First-principles data

## cobaltous bromide, two-dimensional (2D) nanosheet, two layers, parallel, Br over a deeper Br
rev-vdW-DF2 results
ionization potential: 6.05 eV

## ordered Hf0.5Zr0.5SnO4 in No. 4, 2 + 2 superlattice
r2SCAN results
volume: 12.4 Å³ per atom

## Au2 Cu1 In1 in No. 47
MACE-MPA-0 (machine-learned potential) results
volume: 17.5 Å³ per atom

## MnFeCo2 in Immm
r2SCAN results
density of states within about 0.4 eV of the Fermi level: 0.569 states/eV per atom
spin polarisation near the Fermi level: -42.71 %
largest spin moment on one atom: 3.268 μB

## BaAl2Ga2 in Cmm2, 2 + 2 superlattice
PBEsol results
mean distance from Ga to its 4 nearest neighbours: 2.648 Å

## C1 N1 Ti1 V1 in No. 123
PBEsol results
density of states within about 0.4 eV of the Fermi level: 0.523 states/eV per atom

## Cu1 S2 Ta1 in No. 186
vdW-DF-cx results
volume: 16.1 Å³ per atom

## S2 Se2 Sn1 Zr1 in No. 35, 4 + 4 superlattice
PBEsol results
volume: 24.6 Å³ per atom

## Bi3 Sn3 Th2 in No. 166, 2 + 2 superlattice
PET-OMat-S (machine-learned potential) results
volume: 29.2 Å³ per atom

## Ag2 Bi1 Li4 Sb1 in No. 129, 2 + 2 superlattice
PBEsol results
remark: doubtful: the cells may differ in a second way, such as a distortion that only some of them made, so their differences needn't come from the stated change
density: 6.717 g/cm³
mean distance to the nearest neighbour: 2.866 Å
lattice constant a: 4.323 Å
lattice constant c: 15.19 Å
mean distance from Sb to its 8 nearest neighbours: 2.843 Å
mean distance from Bi to its 8 nearest neighbours: 2.912 Å

## Cu2 In1 Mn1 in No. 225
revPBE results
density of states within about 0.4 eV of the Fermi level: 0.369 states/eV per atom
spin polarisation near the Fermi level: -15.80 %
largest spin moment on one atom: 3.499 μB

## ordered ThSi0.5Ge0.5Te in No. 123, 1 + 1 superlattice
PBEsol results
energy of formation: -0.98 eV per atom

## ordered In0.5Ga0.5Se, two-dimensional (2D) nanosheet, two layers, turned 180°, Se over a hollow
PBE+D3(BJ) results
remark: doubtful
ionization potential: 5.33 eV

## ordered Hg0.5Mg0.5Se in No. 186
GW (G0W0@PBEsol) results
calculated band gap: 0.73 eV

## ordered GaTe0.5Se0.5, two-dimensional (2D) nanosheet, two layers, turned 180°, Te over a hollow
LDA+SOC results
remark: doubtful
ionization potential: 5.37 eV

## ordered ZrSTe0.5Se0.5 in No. 156
r2SCAN results
density of states within about 0.4 eV of the Fermi level: 0.152 states/eV per atom

## Sn2Ge2S3Se4Te in P3m1, 2 + 2 superlattice
LDA results
density of states within about 0.4 eV of the Fermi level: 0.301 states/eV per atom

## ordered Ba0.5Sr0.5ZrO3 in No. 51, 2 + 2 superlattice
rigid-ion Morse (force field) results
volume: 14.6 Å³ per atom

## ordered Zr0.5Ti0.5Si in No. 26, 4 + 4 superlattice
PBE results
remark: doubtful: it includes the strain energy of another functional's geometry
energy of formation: -0.84 eV per atom

## Br1 P1 Zn2, two-dimensional (2D) nanosheet, two layers, turned 180°, Br over Zn
r2SCAN results
electron affinity: 3.81 eV

## Ba1 O6 Ru1 Sr1 Ti1 in No. 123, 2 + 2 superlattice
PBE results
energy of formation: -2.45 eV per atom

## Zr2TaNbC2N2 in Pc, 2 + 2 superlattice
PBEsol results
density: 9.202 g/cm³
mean distance to the nearest neighbour: 2.217 Å
lattice constant a: 5.539 Å
lattice constant b: 6.368 Å
lattice constant c: 5.515 Å
β of the conventional cell: 109.4 °

## C1 Nb1 Ta1 Te1 in No. 44
PBE results
energy of formation: 0.00 eV per atom

## Co1 Cu2 Ni1 Ti4 in No. 99, 1 + 1 superlattice
MS2 results
remark: doubtful: it includes the strain energy of another functional's geometry
energy of formation: -0.19 eV per atom

## Bi1 Sb1 Sn1 Te4, two-dimensional (2D) nanosheet, two layers, parallel, Te over a deeper Te
rVV10 results
binding energy of the two layers: 0.420 J/m²

## tungsten(IV) sulfide, two-dimensional (2D) nanosheet, two layers, parallel, S over W
optB88-vdW results
remark: doubtful
ionization potential: 5.53 eV

## CaMg2Sb2 in P-3m1
r2SCAN results
hole mass (harmonic mean over directions): 0.244 m_e

## FeBr2, sheet, two layers, parallel, Br over a deeper Br
LDA results
work function: 5.38 eV

## WGaB in Cmcm
r2SCAN results
density of states within about 0.4 eV of the Fermi level: 0.193 states/eV per atom

## S1 Se1 Ta1, two-dimensional (2D) nanosheet
rev-vdW-DF2 results
remark: doubtful
work function: 5.83 eV

## gallium monoselenide, two-dimensional (2D) nanosheet, two layers, parallel, Se over Ga
PBE+D3(BJ) results
ionization potential: 5.49 eV

## ordered In0.5Ga0.5Sb in No. 21
AM05 results
density of states within about 0.4 eV of the Fermi level: 0.411 states/eV per atom